First-principles data

reaction Rh(acac)(cod)* + H* → Rh(cod)* + Hacac* on Rh(100), Hacac: acetylacetone (enol), acac: acetylacetonate, cod: 1,5-cyclooctadiene; harmonic transition-state theory on optB88-vdW//rev-vdW-DF2 (remark: the same calculation in rev-vdW-DF2 missed its lab check on barriers; the saddle is only one stage's, and another may be higher; DFT didn't follow the whole path); log10(k_f/s⁻¹) at 200 °C, per site at unit coverages 4.0; log10(k_f/s⁻¹) at 300 °C, per site at unit coverages 5.6; log10(k_f/s⁻¹) at 400 °C, per site at unit coverages 6.8; log10 of the reverse rate constant in s⁻¹ at 300 °C, per site at unit coverages 3.7
the reaction CH3CH(CH3)OH* → CH3CH(CH2)OH* + H* on Mo(110) precovered with 2.3 (EtCp) per nm², 1.75 nm² cell; harmonic transition-state theory on optB88-vdW//rev-vdW-DF2 (remark: the same calculation in rev-vdW-DF2 missed its lab check on clean surfaces' barriers; may be too fast, as any rise to the separated fragments isn't counted); log10 of the forward rate constant in s⁻¹ at 200 °C 2.0; log10 of the forward rate constant in s⁻¹ at 300 °C 3.8; log10 of the forward rate constant in s⁻¹ at 400 °C 5.0; log₁₀ of the reaction probability per gas-surface collision at 300 °C, without blocking by the layer -7.4
the reaction Ru(dmpd)2* + O* → Ru(CH3C(CH2)CHC(CH2)CH2)(dmpd)* + OH* on Ru(10-15) precovered with 5.9 O per nm², 1.69 nm² cell, dmpd: 2,4-dimethylpentadienyl; harmonic transition-state theory on RPBE//rev-vdW-DF2 (remark: the layer rearranges into a higher form than its reference, and a lower one may exist; the search may have missed a lower arrangement of the layer; may be too fast, as any rise to the separated fragments isn't counted); log10(k_f/s⁻¹) at 200 °C, per site at unit coverages 2.1; log10(k_f/s⁻¹) at 300 °C, per site at unit coverages 4.0; log10(k_f/s⁻¹) at 400 °C, per site at unit coverages 5.4
reaction Ir(EtCp)(cod)* + O* → Ir(cyclo[CCH2CH2CHCHCH2CH2CH])(EtCp)* + OH* on Ir(211) precovered with 7.7 O per nm², 1.82 nm² cell, cod: 1,5-cyclooctadiene; harmonic transition-state theory on RPBE//rev-vdW-DF2 (remark: may be too fast, as any rise to the separated fragments isn't counted); log10(k_f/s⁻¹) at 200 °C, per site at unit coverages -3.3; log10(k_f/s⁻¹) at 300 °C, per site at unit coverages -0.4; log10(k_f/s⁻¹) at 400 °C, per site at unit coverages 1.6
reaction Al(iPr-amd)(CH3)* → Al(CH3)* + iPr-amd* on Al/Cu-terminated η2-CuAl(001) (axes b < c < a), iPr-amd: N,N'-diisopropylacetamidinate; harmonic transition-state theory on optB88-vdW//rev-vdW-DF2 (remark: the same calculation in rev-vdW-DF2 missed its lab check on barriers; the barrier may be far too high, as the path may not begin at the reactant's lowest pose); log10 of the forward rate constant in s⁻¹ at 200 °C -0.7; log10 of the forward rate constant in s⁻¹ at 300 °C 2.0; log10 of the forward rate constant in s⁻¹ at 400 °C 3.9; log10 of the reverse rate constant in s⁻¹ at 300 °C, per site at unit coverages 2.5
reaction Co(tmeda)Cl* → CoCl* + tmeda* on Co/Si-terminated CoSi(100), tmeda: tetramethylethylenediamine; harmonic transition-state theory on RPBE//rev-vdW-DF2; log10 of the forward rate constant in s⁻¹ at 200 °C 11.1; log10 of the forward rate constant in s⁻¹ at 300 °C 11.6; log10 of the forward rate constant in s⁻¹ at 400 °C 11.9; log10 of the reverse rate constant in s⁻¹ at 300 °C, per site at unit coverages 11.4
dissociation of adsorbed SiH3Cl into SiH3* and Cl* on Si-terminated MoSi2(112) (tetragonal phase) bearing 2.4 (CH3)3CN per nm², slab cell with a surface area of 1.65 nm²; harmonic transition-state theory on RPBE//rev-vdW-DF2 (remark: the barrier may be too low, as DFT didn't follow the whole path; the reactant is unbound in this method, so this means little); log10 of the forward rate constant in s⁻¹ at 200 °C -4.2; log10 of the forward rate constant in s⁻¹ at 300 °C -1.2; log10 of the forward rate constant in s⁻¹ at 400 °C 0.9
reaction Hf(CH3O)(MeCp)2N* → Hf(CH3O)(MeCp)2* + N* on Hf/N-terminated HfN(100); harmonic transition-state theory on r²SCAN+rVV10//rev-vdW-DF2 (remark: the same calculation in rev-vdW-DF2 missed its lab check on barriers); log10 of the forward rate constant in s⁻¹ at 200 °C -16.5; log10 of the forward rate constant in s⁻¹ at 300 °C -11.4; log10 of the forward rate constant in s⁻¹ at 400 °C -7.8; log10 of the reverse rate constant in s⁻¹ at 300 °C, per site at unit coverages 8.0